Calculated properties

With r2SCAN+rVV10, we obtain for Pm-3m YMg(110) on R3m InGaZnO4(11-20) (remark: this method failed a lab check: work of separation) a work of separation W_sep of 2.89 J m⁻².

Calculations on P63/mmc Mg(10-10) on P63/mmc MnTe(10-10), fit 3 with r2SCAN+rVV10 (remark: this method failed a lab check: work of separation) yield a work of separation W_sep of 0.607 J m⁻².

With r2SCAN+rVV10, we obtain for Cmc21 Gd3GaO6(110) on Ia-3 Y2O3(110) a work of separation W_sep of 1.77 J m⁻², a shortest nearest-neighbour distance across the interface of 1.93 angstrom and an interface dipole (ID) of 0.372 eV.

Calculations on cubic NbN(100) on an orthorhombic ZnSb(001) substrate with r2SCAN+rVV10 (remark: this method failed a lab check: work of separation) yield a work of separation W_sep of 0.847 J m⁻².

With r2SCAN+rVV10, we obtain for tetragonal ZrO2(100) on a cubic Ge(111) substrate, coincidence cell 2 a work of separation W_sep of 1.02 J m⁻², a shortest nearest-neighbour distance across the interface of 1.83 angstrom and an interface dipole (ID) of -2.09 eV.

Calculations on hexagonal Hf(10-11) on a cubic TiN(100) substrate, coincidence cell 2 with r2SCAN+rVV10 yield a work of separation W_sep of 3.46 J m⁻², a shortest nearest-neighbour distance across the interface of 2.18 angstrom and a work function of Hf minus that of TiN of 1.29 eV.

Calculations on tetragonal TiAl(101) on a trigonal GaPO4(10-10) substrate, coincidence cell 3 with r2SCAN+rVV10 (remark: this method failed a lab check: work of separation) yield a work of separation W_sep of 1.33 J m⁻².

With r2SCAN+rVV10, we obtain for Cmcm Ta3N5(110) on P63mc AlN(11-20) a work of separation W_sep of 2.04 J m⁻², a shortest nearest-neighbour distance across the interface of 1.86 angstrom and an interface dipole (ID) of -0.184 eV.